Calculated properties

[DD-PBE0 on HSE06 geometries] w-aluminum nitride, Al-site Mg adjacent to Al-site Mg, charge +1, spin 3/2, about C1 symmetry, nucleus: Al with 4 N at 1.86 to 1.91 Å, 3.74 Å from the atom with the most spin (remark: the isotropic part lacks core polarization): ²⁷Al Fermi contact coupling A_iso = -10.6 MHz, ²⁷Al anisotropic hyperfine constant b (A∥ = a + 2b) = 0.63 MHz